First-principles data

Hf5CN4 in R-3m
functional: rSCAN
density of states within about 0.2 eV of the Fermi level: 0.262 states/eV per atom

orthorhombic CsHgSe in Cmcm, orthorhombic
functional: PBEsol
lowest optical phonon at the zone centre (negative if imaginary): -107.3 cm⁻¹

sarcopside-type Fe$_{3}$P$_{2}$O$_{8}$
functional: r2SCAN
largest spin moment on one atom: 3.660 μB

MoReSSe3 in P3m1, at 1 GPa
functional: LDA
volume: 18.4 Å³/atom

hexagonal Bi$_{2}$InGaO$_{6}$ in P$\bar{6}$m2, hexagonal
functional: BLYP
mean electron mass: 0.40 m_e

orthorhombic Na$_{9}$Ga$_{4}$ in Cmcm, orthorhombic, -3% biaxial strain in the (001) plane
functional: PBEsol
calculated band gap: 0.00 eV

tetragonal MoZrN$_{2}$ in P4/mmm, tetragonal
functional: RPBE
density of states within about 0.2 eV of the Fermi level: 0.661 states/eV per atom
mean Fermi velocity: 4.700 10⁵ m/s

cubic SrZrO$_{3}$
functional: GW (G0W0@PBE)
calculated band gap: 5.01 eV

orthorhombic HfZrTa$_{2}$Si$_{4}$ in Pmm2, orthorhombic
functional: MACE-MPA-0 (machine-learned potential)
lowest optical phonon at the zone centre (negative if imaginary): -41.03 cm⁻¹

hexagonal TaS in P$\bar{6}$m2, hexagonal
functional: LDA
density of states within about 0.2 eV of the Fermi level: 0.573 states/eV per atom
mean Fermi velocity: 6.660 10⁵ m/s

Cd3Hg3Zn2Se8 in Cmm2, +0.8% biaxial strain in the (001) plane
functional: HSE06
calculated smallest direct gap: 1.046 eV

tetragonal Ni$_{2}$MnFe in P4/mmm, tetragonal
functional: PBE
lattice constant a: 2.626 Å
lattice constant c: 6.867 Å
density: 8.000 g/cm³
mean distance to the nearest neighbour: 2.519 Å